* ZrO2 in the tetragonal P42/nmc phase with 6.25% aluminum and 6.25% vanadium substitution on the cation sublattice, stress-free, one quasi-random Zr28Al2V2O64 cell: HSE06 on r2SCAN+rVV10 geometries (remark: the same calculation in r2SCAN+rVV10 missed its lab check; the tetragonal cell is distorted, and is tetragonal only on average) energy relative to the monoclinic phase 8.2 meV per formula unit
* antipolar orthorhombic (Pbca) ZrO2 doped with 18.8 cat.% Pr, charge-compensated by oxygen vacancies on 4.69% of the O sites, stress-free, one quasi-random Zr26Pr6O61 cell: PBEsol (remark: not checked against measurements) energy relative to the monoclinic phase -2.5 meV per formula unit